Within DFT-r2SCAN, Sr4Zn2In in R-3m is found to have a 4d-projected local density of states at the Fermi level per eV per strontium atom of 0.92, a 3d-projected local density of states at the Fermi level per eV per zinc atom of 0.004, a 5s-projected local density of states at the Fermi level per eV per indium atom of 0.073 and a 5p-projected local density of states at the Fermi level per eV per indium atom of 0.27.
Sc5Au4In in P4/mmm was studied in DFT-r2SCAN, where its 3d-projected local density of states at the Fermi level per eV per scandium atom equals 0.85, its 5d-projected local density of states at the Fermi level per eV per gold atom equals 0.092, its 5s-projected local density of states at the Fermi level per eV per indium atom equals 0.025 and its 5p-projected local density of states at the Fermi level per eV per indium atom equals 0.27.
Within DFT-r2SCAN, Sc2Pt2Ag in P4/mbm is found to have a 3d-projected local density of states at the Fermi level per eV per scandium atom of 0.89, a 5d-projected local density of states at the Fermi level per eV per platinum atom of 0.16 and a 4d-projected local density of states at the Fermi level per eV per silver atom of 0.038.
Within DFT-r2SCAN, Pt5GeSb in P4/mmm is found to have a 5d-projected local density of states at the Fermi level per eV per platinum atom of 0.47, a 4s-projected local density of states at the Fermi level per eV per germanium atom of 0.19, a 4p-projected local density of states at the Fermi level per eV per germanium atom of 0.47, a 5s-projected local density of states at the Fermi level per eV per antimony atom of 0.16 and a 5p-projected local density of states at the Fermi level per eV per antimony atom of 0.13.
Within DFT-r2SCAN, Sr2Cu3SnGe4 in P-4m2 is found to have a 4d-projected local density of states at the Fermi level per eV per strontium atom of 0.27, a 3d-projected local density of states at the Fermi level per eV per copper atom of 0.15, a 5s-projected local density of states at the Fermi level per eV per tin atom of 0.066, a 5p-projected local density of states at the Fermi level per eV per tin atom of 0.12, a 4s-projected local density of states at the Fermi level per eV per germanium atom of 0.051 and a 4p-projected local density of states at the Fermi level per eV per germanium atom of 0.47.
Within DFT-r2SCAN, Sc2Mg2Zn15 in R-3m is found to have a 3d-projected local density of states at the Fermi level per eV per scandium atom of 0.97 and a 3d-projected local density of states at the Fermi level per eV per zinc atom of 0.006.
CaNi6Zn6 in Immm was studied in DFT-r2SCAN, where its 3d-projected local density of states at the Fermi level per eV per calcium atom equals 0.33, its 3d-projected local density of states at the Fermi level per eV per nickel atom equals 0.65 and its 3d-projected local density of states at the Fermi level per eV per zinc atom equals 0.012.
Within DFT-r2SCAN, Ca6MgIn in I4/mmm is found to have a 3d-projected local density of states at the Fermi level per eV per calcium atom of 0.62, a 5s-projected local density of states at the Fermi level per eV per indium atom of 0.023 and a 5p-projected local density of states at the Fermi level per eV per indium atom of 0.76.
Hf3Ni2Rh in Cmmm was studied in DFT-r2SCAN, where its 5d-projected local density of states at the Fermi level per eV per hafnium atom equals 0.68, its 3d-projected local density of states at the Fermi level per eV per nickel atom equals 0.41 and its 4d-projected local density of states at the Fermi level per eV per rhodium atom equals 0.39.
YNi2Si in P63/mmc was studied in DFT-r2SCAN, where its 4d-projected local density of states at the Fermi level per eV per yttrium atom equals 0.61, its 3d-projected local density of states at the Fermi level per eV per nickel atom equals 0.44 and its 3p-projected local density of states at the Fermi level per eV per silicon atom equals 0.47.
TlI2Br6 in C2/c was studied in r2SCAN+rVV10, where its 6s-projected local density of states at the Fermi level per eV per thallium atom equals 0.002, its 6p-projected local density of states at the Fermi level per eV per thallium atom equals 0.003, its 5p-projected local density of states at the Fermi level per eV per iodine atom equals 0.77 and its 4p-projected local density of states at the Fermi level per eV per bromine atom equals 0.23.
Within DFT-r2SCAN, Ta3NbMo8 in Immm is found to have a 5d-projected local density of states at the Fermi level per eV per tantalum atom of 0.32, a 4d-projected local density of states at the Fermi level per eV per niobium atom of 0.34 and a 4d-projected local density of states at the Fermi level per eV per molybdenum atom of 0.32.
Within DFT-r2SCAN, Y3Cu4Ge2 in P-62m is found to have a 4d-projected local density of states at the Fermi level per eV per yttrium atom of 0.69, a 3d-projected local density of states at the Fermi level per eV per copper atom of 0.13, a 4s-projected local density of states at the Fermi level per eV per germanium atom of 0.011 and a 4p-projected local density of states at the Fermi level per eV per germanium atom of 0.29.
Mn4ZnC2P in P-6m2 was studied in DFT-r2SCAN, where its 3d-projected local density of states at the Fermi level per eV per manganese atom equals 0.24, its 3d-projected local density of states at the Fermi level per eV per zinc atom equals 0.006, its 2p-projected local density of states at the Fermi level per eV per carbon atom equals 0.030 and its 3p-projected local density of states at the Fermi level per eV per phosphorus atom equals 0.067.
Within DFT-r2SCAN, Ca2NiZn2 in Ibam is found to have a 3d-projected local density of states at the Fermi level per eV per calcium atom of 0.35, a 3d-projected local density of states at the Fermi level per eV per nickel atom of 0.35 and a 3d-projected local density of states at the Fermi level per eV per zinc atom of 0.004.
Within DFT-r2SCAN, Sr2PdAg2 in C2/m is found to have a 4d-projected local density of states at the Fermi level per eV per strontium atom of 0.44, a 4d-projected local density of states at the Fermi level per eV per palladium atom of 0.13 and a 4d-projected local density of states at the Fermi level per eV per silver atom of 0.026.
Y4IrZn3 in P4/mmm was studied in DFT-r2SCAN, where its 4d-projected local density of states at the Fermi level per eV per yttrium atom equals 0.88, its 5d-projected local density of states at the Fermi level per eV per iridium atom equals 0.57 and its 3d-projected local density of states at the Fermi level per eV per zinc atom equals 0.017.
Sr3Pd2Sn4 in C2/m was studied in DFT-r2SCAN, where its 4d-projected local density of states at the Fermi level per eV per strontium atom equals 0.21, its 4d-projected local density of states at the Fermi level per eV per palladium atom equals 0.091, its 5s-projected local density of states at the Fermi level per eV per tin atom equals 0.029 and its 5p-projected local density of states at the Fermi level per eV per tin atom equals 0.24.
Rh5ZnB2 in Immm was studied in DFT-r2SCAN, where its 4d-projected local density of states at the Fermi level per eV per rhodium atom equals 0.93, its 3d-projected local density of states at the Fermi level per eV per zinc atom equals 0.017 and its 2p-projected local density of states at the Fermi level per eV per boron atom equals 0.14.
Within DFT-r2SCAN, Y4RhCu2Zn in R-3m is found to have a 4d-projected local density of states at the Fermi level per eV per yttrium atom of 0.74, a 4d-projected local density of states at the Fermi level per eV per rhodium atom of 0.29, a 3d-projected local density of states at the Fermi level per eV per copper atom of 0.11 and a 3d-projected local density of states at the Fermi level per eV per zinc atom of 0.014.
ε-ZrH2 in I4/mmm was studied in DFT-r2SCAN, where its 4d-projected local density of states at the Fermi level per eV per zirconium atom equals 0.53 and its 1s-projected local density of states at the Fermi level per eV per hydrogen atom equals 0.002.
Within DFT-r2SCAN, Fe2TaGe in Fm-3m is found to have a 3d-projected local density of states at the Fermi level per eV per iron atom of 0.36, a 5d-projected local density of states at the Fermi level per eV per tantalum atom of 0.13, a 4s-projected local density of states at the Fermi level per eV per germanium atom of 0.009 and a 4p-projected local density of states at the Fermi level per eV per germanium atom of 0.10.
Pd7PtAu4 in P-1 was studied in DFT-r2SCAN, where its 4d-projected local density of states at the Fermi level per eV per palladium atom equals 1.31, its 5d-projected local density of states at the Fermi level per eV per platinum atom equals 2.02 and its 5d-projected local density of states at the Fermi level per eV per gold atom equals 0.26.
Within DFT-r2SCAN, Sr4Pd3Pt in Pmm2 is found to have a 4d-projected local density of states at the Fermi level per eV per strontium atom of 0.19, a 4d-projected local density of states at the Fermi level per eV per palladium atom of 0.089 and a 5d-projected local density of states at the Fermi level per eV per platinum atom of 0.11.